Simulation summary

Compound, Method, Remark, Result
Tl on InAlP2(001), DFT-r2SCAN, -, interface energy 0.77 J/m²
trigonal SrMg₂As₂(101̄1) covered by hexagonal Mg(101̄0), r²SCAN+rVV10, this method failed a lab check: work of separation, work of separation 0.71 J/m²
interface between Ti₃Al and a-ZrO₂, r²SCAN with HSE06 band edges, a learned potential made the glass; doubtful, hole barrier 4.167 eV
hexagonal MoS₂(0001)/orthorhombic BaTiO₃(100) heterostructure, r²SCAN+rVV10 with HSE06 band edges, -, valence offset (film less substrate) 1.45 eV; conduction offset (film less substrate) -0.62 eV
fcc Cu(100)/orthorhombic CaSO₄(010) interface, r²SCAN+rVV10 with HSE06 band edges, this method failed a lab check: a barrier's change between two metals on one substrate, electron barrier 3.62 eV; hole barrier 4.60 eV
Sc₂O₃(110) (bixbyite type)/Fe(110) interface, r²SCAN+rVV10 with HSE06 band edges, -, electron barrier 1.98 eV
C15 YRh₂(111) covered by CuAl2-type FeSn₂(110), r²SCAN+rVV10, -, work of separation 3.45 J/m²; shortest distance across 2.47 Å; contact potential 1.14 eV
LiNbO₃(112̄0) (lithium niobate type)/Cd(0001) interface, r²SCAN+rVV10 with HSE06 band edges, -, electron barrier 0.54 eV
"ZnSe/Hg₀.₁₈₇₅Zn₀.₈₁₂₅Se heterojunction, strained to GaAs (001)", HSE06+SOC, -, electron barrier from the first layer into the second -0.488 eV; hole barrier from the first layer into the second -0.171 eV; calculated first layer's gap 2.318 eV; calculated second layer's gap 1.659 eV
Ni3Pt on amorphous Al2O3, r²SCAN with HSE06 band edges, a learned potential made the glass; doubtful, hole barrier 3.692 eV
"Pbam PbZrO3(001), distorted by relaxation, on Fm-3m TiC(100)", r²SCAN+rVV10, this method missed its lab check, static permittivity of the film's bulk crystal along the normal 89.1; electronic permittivity of the film's bulk crystal along the normal 5.72
Fm-3m NdS(100) on I4/mmm TiAl3(001), r²SCAN+rVV10, -, work of separation 1.47 J/m²; shortest distance across 2.54 Å; contact potential -1.95 eV